Simulation summary

1. intermetallic TaW2Mo in Immm, no. 71, P = 16 GPa: r2SCAN meta-GGA longest distance from Ta to its first shell of neighbours 2.754 Å, change in volume -5.007 %
2. HfTaNbC3 (hafnium tantalum niobium carbide) in Imm2, no. 44, ε_[100] = -0.5%, uniaxial: r2SCAN meta-GGA longest distance from Ta to its first shell of neighbours 2.264 Å, mean transverse strain 0.108 %
3. Ta2O5 in Cmmm, +1.6% biaxial strain in the (010) plane: r2SCAN meta-GGA longest distance from Ta to its first shell of neighbours 2.182 Å, strain normal to the (010) plane -0.938 %
4. HfTaNi4Si4 (hafnium tantalum nickel silicide) in Cmmm, no. 65, P = 15 GPa: r2SCAN meta-GGA longest distance from Ta to its first shell of neighbours 2.992 Å, change in volume -6.247 %